PBEsol gives TiPdPtAu (space group I4̄m2, tetragonal) a density of states within about 0.2 eV of the Fermi level of 0.392 states/eV per atom, a mean Fermi velocity of 4.811 10⁵ m/s, a shear modulus (Hill average) of 88.15 GPa, a Young's modulus (Hill average) of 233.0 GPa, an elastic constant C11 of 282.1 GPa and an elastic constant C12 of 189.2 GPa.
r2SCAN+rVV10 predicts that Ge₂S₃Se (space group Pm, monoclinic) (using the Hf₂S₃Se cell parameters) has a theoretical smallest direct gap of 0.614 eV.